Computed values

Formula  Space group  Case  Functional  Remark  Result
CoMn  R-3m  +2.4% shear strain between [11-20] and [0001]  PBEsol  -  mean distance to the nearest neighbour 2.408 Å; shortest distance from Co to its first shell of neighbours 2.408 Å; longest distance from Co to its first shell of neighbours 2.456 Å
bismuth bromide  -  2D sheet  HSE06  -  ionization energy 8.0 eV
zinc silicon nitride  R3m  +0.8% biaxial strain in the (0001) plane  PBE  -  strain normal to the (0001) plane -0.382 %
AgCuTa2S6  Cmmm  -  optB88-vdW  doubtful: the average over energy may be far from the value at the Fermi level itself, and can even change the other way  density of states within about 0.2 eV of the Fermi level 0.222 states/eV per atom
CoNi4Si10  Immm  +1.2% biaxial strain in the (001) plane  PET-OMat-S (machine-learned potential)  -  energy relative to the unstrained cell 2.500 meV/atom; mean in-plane stress, positive in tension 2.452 GPa
CaPbHfTiO6  Pm  at 12 GPa  WC  doubtful: the cells may differ in a second way, such as a distortion that only some of them made, so their differences needn't come from the stated change  electron effective mass 0.70 electron masses
ilmenite sodium niobate  -  +1% uniaxial strain along [11-20]  PET-OMat-S (machine-learned potential)  -  energy relative to the unstrained cell 0.550 meV/atom; uniaxial stress, positive in tension 1.336 GPa
Hf2Zr2C3N  R-3m  -2.4% biaxial strain in the (0001) plane  PBEsol  -  density of states within about 0.2 eV of the Fermi level 0.166 states/eV per atom; energy relative to the unstrained cell 25.65 meV/atom; mean in-plane stress, positive in tension -14.26 GPa
GaSc3O6  R-3  -  HSE06  -  calculated smallest direct gap 6.227 eV
PtPdSi2  Pmn21  +2.4% uniaxial strain along [100]  PBEsol  -  density of states within about 0.2 eV of the Fermi level 0.225 states/eV per atom; energy relative to the unstrained cell 3.016 meV/atom; uniaxial stress, positive in tension 2.769 GPa
SnPbGeSi  Pmm2  +1.5% biaxial strain in the (001) plane  PET-OMAD-S (machine-learned potential)  -  energy relative to the unstrained cell 2.400 meV/atom; mean in-plane stress, positive in tension 0.859 GPa
Mg3ZnO4  P-6m2  -  HSE06@PBE  -  calculated smallest direct gap 4.476 eV
CdZnIn4O8  F-43m  at 20 GPa  optB88-vdW  -  volume 12 Å³ per atom
o-hafnium oxide  Pca21  -1.6% uniaxial strain along [010]  rev-vdW-DF2  doubtful  electron effective mass 1.33 electron masses
H2CoO2  C2/m  -  PBE0  -  magnetic moment 0.0 μB per atom
SnPbS2  R-3m  -  HSEsol  doubtful: it includes the strain energy of another functional's geometry  energy relative to the P4/mmm order 6.248 meV/atom